Task: estimate the WC result for 4H-Ag (P63/mmc) (+1.2% uniaxial strain along [11-20]).
Answer: DOS within ~0.2 eV of EF 0.280 states/eV per atom and mean magnitude of the group velocity on the Fermi surface 13.40 10⁵ m/s

Q: What does r²SCAN+D3(BJ) give for TaPtSe₃Te (Cm) (under biaxial strain of -2.4% in the (100) plane)?
A: The calculated energy band gap is 0.0 eV.

Q: What does PBEsol give for half-Heusler ScPdBi (remark: without LO-TO splitting)?
A: The highest-frequency Γ mode without LO–TO splitting is 197 1/cm.

Q: What does r²SCAN give for RhNiIn₂ (P4/mmm)?
A: The unit-cell parameter a is 4.539 Å, the c-axis lattice parameter is 3.092 Å, the density is 10.20 g/cm³, the mean nearest-neighbour distance is 2.746 Å and the average distance between In and its 8 nearest neighbours is 2.746 Å.

Task: estimate the N12 result for Pd₉Ag₂Au (P3̄m1).
Answer: DOS within ~0.4 eV of EF 1.088 states/eV per atom and ΔE_mix vs. Pm3̄m Pd₃Ag and Pm3̄m Pd₃Au -2.677 meV/atom

Q: What does PBEsol+SOC give for K₂HfCl₂I₄ (C2/m) (remark: doubtful: it includes the strain energy of another functional's geometry)?
A: The formation enthalpy is -1.6 eV/atom.

Q: What does PBEsol give for Li3VS3Se (R3m)?
A: The elastic constant C33 is 14.96 GPa, the elastic constant C44 is 10.09 GPa, the Poisson's ratio νH in the Hill approximation is 0.295, the longitudinal wave velocity of the polycrystalline aggregate is 3.154 km/s, the polycrystalline transverse sound velocity is 1.701 km/s and the Debye temperature derived from elastic moduli is 190.4 K.

Task: estimate the HSE06 result for Ca₂TaO₄ (I4/mmm) (P = 2 GPa) (remark: without LO-TO splitting).
Answer: highest-frequency Γ mode without LO–TO splitting 700 1/cm

Q: What does r²SCAN give for Sr₅MgSe₆ (C2/m) (remark: doubtful)?
A: The me* is 0.41 m_e.

Q: What does PET-MAD-S 1.6+D3(BJ) (machine-learned potential) give for CsRbCd2P2 (P4mm) (+0.8% biaxial strain in the (001) plane)?
A: The ΔE vs. the undeformed cell is 0.693 meV/atom and the average in-plane stress (tensile positive) is 0.470 GPa.

Task: estimate the r²SCAN result for MgSn₂Zn₂O₅ (R3m).
Answer: formation enthalpy -1.5 eV/atom

Task: estimate the r²SCAN result for lanthanum(III) selenide (La₂Se₃) (C2/c).
Answer: calculated energy band gap 2.1 eV
When La2Se3 (I-43d) is measured, the band gap is 2.3 eV.

Q: What does PBEsol give for Zr₂TaSiC₄ (P3m1) (under biaxial strain of +1.5% in the (112̄0) plane)?
A: The min. optical phonon freq. at Γ (imag. as negative) is 49.62 1/cm.

Q: What does PBEsol give for yttrium scandate (YScO₃) (Pnma)?
A: The min. optical phonon freq. at Γ (imag. as negative) is 91.86 1/cm, the average high-frequency dielectric constant is 4.759 and the direction-averaged n(0) is 2.181.

Task: estimate the PBEsol result for LaYPd₂ (Fm3̄m).
Answer: Debye temperature derived from elastic moduli 197.3 K

Q: What does PBEsol give for NaYAs₂O₇ (C2)?
A: The average high-frequency dielectric constant is 3.126 and the direction-averaged n(0) is 1.768.

Task: estimate the PBEsol result for hcp hafnium.
Answer: bulk resistivity at room temperature 30 μΩ-cm
When it is measured, the resistivity is 33.7 μΩ cm (298 K).

Q: What does AM05 give for Fr₂Ga₂As₂O (C2/m)?
A: The atomic volume is 27 A^3/atom.

Task: estimate the PBEsol result for W₄AlC (I422).
Answer: atomic volume 13 A^3/atom

Q: What does PBEsol give for Li2TlBiO4 (I-42m)?
A: The atomic volume is 13 A^3/atom.

Q: What does HSE06 give for Cu₂HgSiSe₄ (I4̄2m)?
A: The calculated energy band gap is 0.9 eV.

Task: estimate the r²SCAN result for Sc₂InGaN₄ (C2/m).
Answer: formation enthalpy -1.1 eV/atom

Q: What does r²SCAN+D3(BJ)-ATM give for InB₂N₂P (P3m1)?
A: The DOS within ~0.4 eV of EF is 0.188 states/eV per atom.

Q: What does HSE06 give for Na₂SiSeO₆ (R3) (under biaxial strain of +0.75% in the (112̄0) plane)?
A: The calculated Eg (direct) is 5.217 eV, the ΔE vs. the undeformed cell is 0.623 meV/atom and the average in-plane stress (tensile positive) is 1.620 GPa.